Calculated properties

1. TiN(100), starting from the clean surface, with 5.6 N per nm² each exchanged for 3 F, surface area of 0.71 nm² per cell: r²SCAN+rVV10 (remark: a rebuilt layer, which a real surface needn't reach; from a provisional projection) ⟨ICOHP⟩ of F–Ti bonds, added F bound to 3 Ti -2.20 eV, ICOBI-derived mean bond order of F–Ti bonds formed by added F having 3 Ti in the first coordination shell 0.24
2. rearranged fluorinated rutile TiO₂(110) with F at terminal and bridging sites, after HF adsorption to a coverage of 7.0 nm⁻², surface area of 1.15 nm² per cell: r²SCAN+rVV10 (remark: a rebuilt layer, which a real surface needn't reach; from a provisional projection; sensitive to the slab's thickness) ⟨ICOHP⟩ of F–Ti bonds, added F bound to 1 Ti -5.95 eV, ICOBI-derived mean bond order of F–Ti bonds formed by added F having 1 Ti in the first coordination shell 0.89